Computed values

At the OFR2 level, Ti<sub>3</sub>TaC<sub>2</sub>As<sub>2</sub> (space group P3m1) shows a N(E) within ~0.4 eV of E<sub>F</sub> of 0.454 states/eV per atom.